Calculated properties

Within HSE, AuCu2Zn (P4/mmm) is found to have a heat of formation of -0.16 eV per atom.

zircon-type LuVO4 (I41/amd) was studied in HSE, where its heat of formation equals -3.11 eV per atom.

Within r²SCAN, Pt$_{2}$CuGa (P4/mmm, no. 123) is found to have a heat of formation of -0.52 eV per atom.

Within HSE, Pd$_{3}$Si (Pm$\bar{3}$m, no. 221) is found to have a heat of formation of -0.53 eV per atom. Experimentally, Pd3Si (Pnma) has a formation enthalpy of -252.3 kJ/mol.

Within DFT-LDA, In$_{3}$AlN$_{3}$P (P3m1, no. 156) is found to have a heat of formation of -0.45 eV per atom.

MgLi2SnS4 (I-42m) was studied in r²SCAN, where its heat of formation equals -1.23 eV per atom.

Ba$_{3}$MgO$_{4}$ (R$\bar{3}$c, no. 167) was studied in r²SCAN, where its heat of formation equals -2.68 eV per atom.

Within optB88-vdW, HfW$_{2}$ZrSi$_{4}$ (Pm, no. 6) (remark: doubtful: it includes the strain energy of another functional's geometry) is found to have a heat of formation of -0.32 eV per atom.

TiPtAuZn (I-4m2) was studied in mBEEF (remark: doubtful: it includes the strain energy of another functional's geometry), where its heat of formation equals -0.64 eV per atom.

Within WC, SrNbSbO$_{6}$ (P312, no. 149) is found to have a heat of formation of -2.41 eV per atom.

Bi$_{2}$Sc$_{2}$AlN$_{5}$ (R3m, no. 160) was studied in r²SCAN+rVV10 (remark: doubtful: it includes the strain energy of another functional's geometry), where its heat of formation equals -0.75 eV per atom.

V4FeMo3 (Fmmm) was studied in SevenNet-0 (machine-learned potential), where its heat of formation equals -0.04 eV per atom.